Simulation summary

rock-salt titanium carbide (Fm-3m), interstitial N (N_i), in the lowest form on its migration path
functional: DFT (PBEsol)
remark: a rival form or path lies close; not checked against measurements
defect relaxation volume: 6.4 Å3

anatase TiO2(001) hydroxylated to 4.7 terminal OH groups/nm², Si atom (in C5H16NSi, which has no bond to the surface; bonded to 3 C and N) of reacted SiMe3(NMe2) (turned into C5H16NSi (with H from the slab, with no bond to the surface)), coverage 0.78 per nm²
functional: HSE06 ΔSCF on r2SCAN+rVV10 geometries
remark: its lab check passed, but had no case like this; the real surface's full reconstruction is left out; other products may be lower
Si 2p3/2 BE (vs. E_vac of the adsorbate-free surface, one-point calibration to experiment): 107.42 eV

gas-phase dissociation GeF4(SMe2) → GeF4 + Me2S
functional: r2SCAN-D4//ωB97X-D3(BJ)
remark: not checked against measurements
D_0: 0.59 eV

PtCl2(CO)2 + SiH2Cl2 → Pt(SiHCl2)Cl(CO)2 + HCl silylation transition state in the gas phase, singlet path, step 2 of 2
functional: ωB97X-D3(BJ)
scissile Pt–Cl bond distance: 2.58 angstrom
Mayer bond order (MBO) of the Pt–Cl bond cleaved during the reaction: 0.40
scissile H–Si bond distance: 2.86 angstrom
Mayer bond order (MBO) of the H–Si bond cleaved during the reaction: 0.07
Pt–Si separation for the bond created by the reaction: 2.33 angstrom
Mayer bond order (MBO) of the Pt–Si bond created during the reaction: 0.86

gas-phase abstraction Ir(EtCp)(chd) + CH3 → Ir(cyclo[CH2CHCHCHCHCH])(EtCp) + CH4, chd: 1,3-cyclohexadiene
functional: PW6B95-D3(BJ)//ωB97X-D3(BJ)
remark: the same calculation in ωB97M-V missed its lab check on transition metals' reaction enthalpies
ΔH_rxn at 298 K: -72.4 kJ/mol

free-standing (001) slab of polar orthorhombic (Pca21) HfO2 with 6 cation layers, polar axis c, with 1 × (O²⁻ added on the positive face and O²⁻ taken off on the negative face) per 26 Å² cell, faces named by its polarization as cut
functional: r2SCAN+rVV10
remark: not checked against measurements; the film left that phase as it relaxed, and what it became depends on the search; the k-mesh can miss a band edge
ionization potential of the positively poled surface: 7.43 eV
IE of the P⁻ face: 7.43 eV
EA of the positively polarized surface: 3.20 eV
electron affinity (EA) on the face with negative polarisation charge: 3.20 eV
calculated band gap (counting any surface states): 4.22 eV

gas-phase electron-impact dissociative ionization e + Pt(C2H4)(CO)2 → Pt(C2H4)(CO)⁺ + CO + 2e
functional: r2SCAN-D4//ωB97X-D3(BJ)
remark: not checked against measurements
0 K thermochemical threshold energy: 10.15 eV

HfO2:Mg (Pca2₁, 3.12% cation-site substitution, 1.56% of O sites vacant for charge balance), stress-free, one quasi-random Hf31MgO63 cell, uniform polarization reversal with the polar and spacer layers swapping roles
functional: r2SCAN meta-GGA
remark: the same calculation in r2SCAN+rVV10 missed its lab check; another path to the same state is lower; real films switch at far lower fields
intrinsic coercive field for forward switching, from the steepest slope of the energy path: 18.2 MV/cm
intrinsic coercive field from the maximum slope of the switching path, backward: 15.1 MV/cm